DFT results

- YN (yttrium nitride), slab model of the (001) surface, about 15 Å thick, with La for the outermost Y: PBE0@PBE (remark: doubtful) calculated bandgap energy 1.8 eV